First-principles data

r²SCAN run on Ni₂AuAl₂ (P4/mbm) finished: C11 = 249 GPa, C12 = 138 GPa, C13 = 120 GPa, C33 = 248 GPa, C44 = 69.2 GPa, C66 = 58.7 GPa
r²SCAN run on ordered In₃.₅Ga₁.₅Sn (P2/m) (remark: elastically unstable) finished: C11 = 38.8 GPa, C12 = 25.9 GPa, C13 = 35.0 GPa, C22 = 46.2 GPa, C23 = 36.7 GPa, C33 = 50.9 GPa
r2SCAN+U run on Mg2Nb2VO8 (C2/c) finished: C11 = 223 GPa, C12 = 109 GPa, C13 = 101 GPa, C22 = 254 GPa, C23 = 107 GPa, C33 = 274 GPa
r2SCAN+rVV10 run on Cs₂Hg₃Sn₂S₈ (P1̄) finished: C44 = 10.7 GPa, C55 = 8.8 GPa, C66 = 9.7 GPa, C14 = -0.7 GPa, C15 = -3.0 GPa, C16 = 1.7 GPa
r²SCAN run on BaRhF₅ (P2₁2₁2₁) finished: C44 = 23.4 GPa, C55 = 20.6 GPa, C66 = 32.7 GPa
r²SCAN run on Ag₃Sn (Cmcm) finished: C11 = 122 GPa, C12 = 71.4 GPa, C13 = 73.5 GPa, C22 = 119 GPa, C23 = 71.6 GPa, C33 = 129 GPa
r²SCAN run on PdTi₃Se₆ (R3̄) finished: C15 = 6.4 GPa
r²SCAN run on LaPt₂Cu (R3̄m) finished: C11 = 247 GPa, C12 = 113 GPa, C13 = 102 GPa, C33 = 227 GPa, C44 = 41.0 GPa, C14 = 5.9 GPa